Computed values

Ta on U's site in UO2Cl2 [Pnma] was studied in r2SCAN with HSE06 band edges (remark: further charges may be stable), where its ZPL energy for electron capture by the 0 charge state equals 1.72 eV, its relaxation energy E_rel (electron capture, initial charge 0) equals 1.00 eV, its mean energy of the phonons coupled to electron capture by a center of charge 0 equals 42 meV, its lower bound on the Huang–Rhys factor S for electron capture in charge state 0 equals 23.8, its classical barrier height Eb for radiationless electron capture at defect charge 0 equals 0.13 eV and its luminescence peak if a centre of charge 0 captures an electron radiatively equals 0.72 eV.